Calculated properties

fluorinated β-Ga2O3(010), with 11.6 F per nm², ligand transfer F* + PCl3 → Cl* + PFCl2, which hands Cl to a top Ga atom (originally bonded to 3 F and 2 O), 1.37 nm² cell; HSE06-D3(BJ)//r2SCAN+rVV10 (remark: r2SCAN+rVV10 missed its lab check on barriers; a more strongly bound state lies off this path; the surface is metastable, as it has a lower form); maximum energy climb along the path through desorption, from any state to a later one: 0.62 eV